Simulation summary

pristine Si(001)(2×1), band of the Ge-H stretch of GeH bonded to three Si (one mode per cell) at the reacting site after the step AsH3(g) → AsH2* + H* (at neighbouring atoms of two dimers in one row (bare Ge and bare Ge)), 2.4 nm² cell by r2SCAN+rVV10 (remark: the product may have lower forms) => mean bond distance of the stretching bonds 1.534 angstrom, Cartesian spring constant between the bonded atoms along the internuclear axis 15.5 eV/Å²